We ran harmonic transition-state theory on RPBE//rev-vdW-DF2 on the reaction Ti(N(CH3)2)2Cl2* + Al(N(CH3)2)2* → Al(N(CH3)2)2Cl* + Ti(N(CH3)2)2Cl* on Al-terminated Al3Ti(110) and found that its log10 of the forward rate constant in s⁻¹ (200 °C, per site at unit coverages) is 1.6, its log10 of the forward rate constant in s⁻¹ (300 °C, per site at unit coverages) is 3.6, its log10 of the forward rate constant in s⁻¹ (400 °C, per site at unit coverages) is 5.0 and its log10 of the backward rate constant in s⁻¹ (300 °C, per site at unit coverages) is 0.0.
When the reaction Al* + 3 F* + CH3CN(g) → Al vacancy + AlF3(CH3CN)(g) at a top Al atom (originally bonded to 5 F) on α-AlF3(01-12) at its fivefold site (1.92 nm² cell) is calculated with RPBE//r2SCAN+rVV10 (remark: not checked against measurements), the overall reaction energy per atom removed is 2.09 eV.
We ran HISS on Be on C's site in 4H-SiC (space group P63mc) (on the quasi-cubic site of C, net spin 0 μB at charge +2 and 1 μB at charge +1, in a metastable form at charge +1) (remark: it has rearranged away from the named sites; one charge is never the lowest (negative U); such values missed their lab check) and found that its emission width at 0 K (electron capture at charge +2) is 0.39 eV and its emission width at 0 K (hole capture at charge +1) is 0.41 eV.
When Ni2Si (Pnma) is measured, the work function is 4.94 eV. We ran rev-vdW-DF2 on the (111) surface of Ni2Si (space group Pnma) (outer planes as cut: Si/Ni2/Si/Si at depths of 0.0/0.2/0.4/0.6 Å, axes: 5.0 × 3.7 × 7.0 Å) (remark: not checked against measurements) and found that its work function is 4.9 eV.
When the gas-phase reaction AlH2(MeCp) → AlH(MeCp) + H is calculated with rev-vdW-DF2//PBE0-D3(BJ) (remark: not checked against measurements), the reaction enthalpy at 298 K is 326.0 kJ/mol.
We ran HSE06-D3(BJ)//r2SCAN+rVV10 on the reaction O-H* + Hf(NEtMe)4 → O-Hf(NEtMe)3* + HNEtMe (Hf(NEtMe)4 = tetrakis(ethylmethylamido)hafnium) on a-Si2N2O with NH2, OH and NH surface densities of 1.7, 3.4 and 3.4 nm⁻² (A = 1.18 nm² per cell) (remark: not checked against measurements; its edge-sharing tetrahedra may be unusually reactive; one patch of a glass that a learned potential made; the slab has a lower form) and found that its reaction energy (from the separated reactants to the adsorbed products) is -2.38 eV, its reaction energy (from the separated reactants to the separated products) is -1.71 eV, its reaction energy (from the separated reactants to the separated products, with the surface annealed) is -1.86 eV and its desorption energy of the gaseous product is 0.67 eV.
We ran harmonic transition-state theory on r2SCAN+rVV10//rev-vdW-DF2 on the reaction CH3CH2CH2* → CH3CHCH2* + H* on Si-terminated NiSi2(111) (remark: the same calculation in rev-vdW-DF2 missed its lab check on barriers) and found that its log10 of the forward rate constant in s⁻¹ (200 °C) is -3.2, its log10 of the forward rate constant in s⁻¹ (300 °C) is -0.4, its log10 of the forward rate constant in s⁻¹ (400 °C) is 1.6 and its log10 of the backward rate constant in s⁻¹ (300 °C, per site at unit coverages) is 4.0.
We ran PBEsol on a Fe(B) center in zinc-blende AsB (electrically neutral, paramagnetic with 1 unpaired e⁻) (remark: rough, as its spin state depends on the k-points) and found that its distance from Fe to As (the 4 nearest As) is 2.20 Å and its stretching force constant between Fe and As (the 4 nearest As) is 13.0 eV/Å².
We ran RPBE on r2SCAN geometries on the intrinsic-type stacking fault on the (111) plane of Au (space group Fm-3m, #225) (ε_⊥ = +3% (tension positive), energies as enthalpies at the resulting constant normal stress) (remark: not checked against measurements) and found that its fault energy is 7.8 mJ/m².
When an O atom (bonded to 1 In, 1 Ga and 2 Zn; 3.21 Å from the defect) at an O vacancy (charge 0; the missing O was bonded to 1 In, 1 Ga and 2 Zn; nearest metals Ga at 1.5 Å, In at 2.0 Å, Zn at 2.1 Å, Zn at 2.8 Å and Zn at 2.9 Å) in In-Ga-Zn oxide (amorphous, 5:1:6 metal atomic ratio) is calculated with r2SCAN (remark: such values missed their lab check; a learned potential made the glass), the quadrupole coupling C_Q of ¹⁷O is -2.92 MHz and the field-gradient asymmetry η is 0.61.
We ran ωB97X-D3(BJ) on gaseous Zr(OEt)3 (name: triethoxozirconium) and found that its Hirshfeld charge on the Zr atom is 0.64 e, its Hirshfeld charge on each ethoxo ligand is -0.21 e, its Hirshfeld spin population on the Zr atom is 0.95 and its Hirshfeld spin population on each ethoxo ligand is 0.02.
We ran PBEsol on HSE06 geometries on an Al(Sn) center in rutile O2Sn (charge 0, spin 1/2, about C2v symmetry, nucleus: Sn with 6 O at 2.06 to 2.09 Å, 4.14 Å from the atom with the most spin, mean of 4 alike) (remark: the isotropic part lacks core polarization) and found that its isotropic ¹¹⁹Sn hyperfine coupling a is 26.8 MHz and its axial ¹¹⁹Sn hyperfine coupling b (A∥ = a + 2b) is -0.40 MHz.
When polar o-HfO2 with 3.12% of the cations replaced by Ni and 1.56% of the O sites left vacant as compensation (fully relaxed Hf31NiO63 supercell, one special quasi-random structure) is calculated with HSE06 on r2SCAN+rVV10 geometries (remark: not checked against measurements), the calculated band gap (counting any defect levels) is 4.6 eV.
We ran PBEsol on the band of the Si-H stretch of SiH bonded to three Si (one mode per cell) at the reacting site after the step Si-H* + HfBr4 → Si-HfBr3* + HBr on Si(100)-(2×1), with one H on each dimer atom (1.2 nm² cell) (remark: not checked against measurements; the product may have lower forms) and found that its infrared intensity (per cell, field normal to the surface) is 5.6 km/mol.
We ran r2SCAN on a neutral W vacancy in WSi2 (space group I4/mmm) (rich limits set by the pure elements or spontaneous vacancies, ignoring other compounds) (remark: not checked against measurements; may not be converged with the cell's size) and found that its formation energy (W-rich) is 3.25 eV and its formation energy (Si-rich) is 2.31 eV.
We ran rev-vdW-DF2 on the elementary step SiCl2I2* + * → SiClI2* + Cl* on C54-TiSi2(111) with Si termination and found that its Cl-Si distance in the transition state (breaking bond) is 2.28 Å, its magnitude of the transition state's imaginary frequency (rigid slab) is 84 cm-1, its net Bader charge on the adsorbate in the transition state is -0.38 e and its zero-point correction to the forward barrier is -0.03 eV.